Calculated properties

## Mo(110), with half a layer of O in threefold hollows (2×1), surface Mo atom (bonded to 2 O and 10 Mo, and to S of the adsorbate; 1.1 Å below the adsorbate-free surface's top heavy atom) beside reacted H2S (split into SH (on Mo) and H (on Mo)), coverage 0.89 per nm²
PBEsol ΔSCF on r2SCAN+rVV10 geometries results
remark: other products may be lower
core-level Mo 3d5/2 binding energy (from the Fermi level, calibrated to one measured line): 228.24 eV
core-level Mo 3d5/2 binding-energy shift (relative to the substrate's own line): 0.35 eV